Simulation summary

Calculations on the reaction Sn-O + H2 → Sn-H + H-O of one molecule with one Sn-O bond in ZnSnO3 glass (at one 1.96 Å bond picked for a low product, with the attacked Sn bonded to 5 O, and the leaving O to 1 Sn and 2 Zn at angles of 110° and 112° to the bond, before the molecule comes) with r2SCAN+rVV10 (remark: a learned potential made the glass) yield an atoms-in-molecules (AIM) charge on the Sn undergoing attack of 2.46 e and a Bader charge on the leaving O atom of -1.24 e.